Computed values

GaN(0001) with 0.75 ML Cl (three per four top-layer Ga atoms), one impact of a neutral 25 eV Xe atom, incident along the normal, on a line that passes 1.42 Å from Cl 1.8 Å above the top and 0.16 Å from Ga 0.1 Å below the top, slab at 0 K
functional: PBEsol on r2SCAN geometries
remark: not checked against measurements; one trajectory, not a mean; too near zero to tell its sign
residual energy change ΔE (relaxed slab and departed species at rest minus unperturbed slab and free projectile): 0.02 eV

initially bare TiN(100), after adding 8.4 O per nm², one impact of a neutral 25 eV Ar atom, incident along the normal, on a line that passes 1.91 Å from O 0.2 Å above the top and 0.89 Å from N 2.0 Å below the top, slab at 0 K
functional: r2SCAN meta-GGA
remark: not checked against measurements; one trajectory, not a mean
residual energy change ΔE (relaxed slab and departed species at rest minus unperturbed slab and free projectile): 3.19 eV

Cl-terminated Si0.5Ge0.5(100)-(2×1) (one Cl per dimer atom), one impact of a neutral 15 eV Ar atom, incident along the normal, aimed at a point 0.1 Å from the highest Si atom, on a line that passes 0.64 Å from Cl 1.9 Å above the top and 0.10 Å from Si at the top, slab at 0 K
functional: r2SCAN meta-GGA
remark: not checked against measurements; a longer run might end differently; one trajectory, not a mean
residual energy change ΔE (relaxed slab and departed species at rest minus unperturbed slab and free projectile): 3.29 eV

Si(100)-(2×1), with one H on each dimer atom, one impact of a neutral 50 eV Ar atom, incident at 75° from the normal, on a line that passes 1.98 Å from H 1.4 Å above the top and 1.01 Å from H 1.4 Å above the top, slab at 0 K
functional: r2SCAN meta-GGA
remark: not checked against measurements; a longer run might end differently; one trajectory, not a mean
residual energy change ΔE (relaxed slab and departed species at rest minus unperturbed slab and free projectile): 2.51 eV

clean (100)-oriented tungsten surface, one impact of a neutral 25 eV He atom, incident along the normal, on a line that passes 1.63 Å from W at the top and 1.06 Å from W 1.5 Å below the top, slab at 0 K
functional: r2SCAN meta-GGA
remark: not checked against measurements; a longer run might end differently; the slab is thin for this impact; one trajectory, not a mean
energy of the relaxed slab containing the He, plus the ejecta at rest, minus that of the untouched slab and the free projectile: 5.89 eV

aminated monoclinic HfO2(001), with 3.8 bridging NH2 and 3.8 bridging OH per nm², after adding 3.8 HF per nm², one impact of a neutral 50 eV Ar atom, incident along the normal, on a line that passes 0.12 Å from F 0.3 Å above the top and 1.94 Å from Hf 0.8 Å below the top, slab at 0 K
functional: RPBE on r2SCAN geometries
remark: not checked against measurements; one trajectory, not a mean
residual energy change ΔE (relaxed slab and departed species at rest minus unperturbed slab and free projectile): 2.83 eV

MoS2 monolayer, one impact of a neutral 25 eV Ar atom, incident along the normal, aimed at a point 0.1 Å from the highest atom, which is S, on a line that passes 0.10 Å from S at the top and 1.73 Å from Mo 1.6 Å below the top, slab at 0 K
functional: RPBE on r2SCAN geometries
remark: not checked against measurements; one trajectory, not a mean
residual energy change ΔE (relaxed slab and departed species at rest minus unperturbed slab and free projectile): 5.09 eV

non-crystalline SiO2 with F, in reconstructed form, one impact of a neutral 15 eV Ar atom, incident along the normal, aimed at a point 0.1 Å from the highest atom, which is F, on a line that passes 0.10 Å from F 0.8 Å above the top and 1.02 Å from Si 0.4 Å below the top, slab at 0 K
functional: PBEsol on r2SCAN geometries
remark: not checked against measurements; a longer run might end differently; one trajectory, not a mean; a learned potential made the glass
energy of the relaxed slab containing the Ar, plus the ejecta at rest, minus that of the untouched slab and the free projectile: 3.42 eV

clean (111)-oriented copper surface, one impact of a neutral 50 eV Ar atom, incident at 30° from the normal, on a line that passes 0.53 Å from Cu at the top and 1.92 Å from Cu at the top, slab at 0 K
functional: r2SCAN meta-GGA
remark: not checked against measurements; one trajectory, not a mean
residual energy change ΔE (relaxed slab and departed species at rest minus unperturbed slab and free projectile): 1.83 eV